With r2SCAN meta-GGA, we obtain for CaBe2Ge2-type LaNi2As2 a formation energy of -0.93 eV/atom.
Calculations on Cu2CdSnSeS3 (Cm, no. 8) with r2SCAN meta-GGA yield a formation energy of -0.51 eV/atom.
With r2SCAN meta-GGA, we obtain for a random alloy of Lu0.25Gd1.75O3 (Ia-3) a formation energy of -3.73 eV/atom.
Calculations on TiMoN2 (Pmmn) with r2SCAN meta-GGA yield a formation energy of -1.19 eV/atom.
Calculations on a random alloy of Co0.75Zn0.25TiO3 (R-3) with r2SCAN+U yield a formation energy of -2.55 eV/atom.
Calculations on GeTaSe4 (C2/m, no. 12) with r2SCAN+rVV10 yield a formation energy of -0.56 eV/atom.
Calculations on Bi7Nb3O18 (P1, no. 1) with r2SCAN meta-GGA yield a formation energy of -1.95 eV/atom.
With r2SCAN+U, we obtain for a random solid solution of Ge0.25Mo0.75O2 (P42/mnm, no. 136) a formation energy of -1.99 eV/atom.
Calculations on TbErAg2Se4 (Cmm2, no. 35) with r2SCAN meta-GGA yield a formation energy of -1.43 eV/atom.
With r2SCAN meta-GGA, we obtain for Sr2Al6O11 (Pnnm, no. 58) a formation energy of -3.33 eV/atom.
Calculations on a random solid solution of Y0.25Ca0.75VO3 (Pnma, no. 62) with r2SCAN+U yield a formation energy of -3.04 eV/atom.
Calculations on a random solid solution of B1.5Al2.5C3 (R-3m, no. 166) with r2SCAN meta-GGA (remark: The cell didn't keep the structure that is given, since its atoms moved up to 1.0 Å from their sites, so its values are those of a distorted form) yield a formation energy of 0.05 eV/atom.
With r2SCAN meta-GGA, we obtain for Cu2WO4 (P-1, no. 2) a formation energy of -1.49 eV/atom.
With r2SCAN+rVV10, we obtain for stannite Cu2CdSiTe4 (I-42m, no. 121) a formation energy of -0.20 eV/atom.
With r2SCAN meta-GGA, we obtain for a random solid solution of WNiB (I4/mcm, no. 140) a formation energy of -0.13 eV/atom.
With r2SCAN+rVV10, we obtain for ZrTe2S6 (C2/m) a formation energy of -0.54 eV/atom.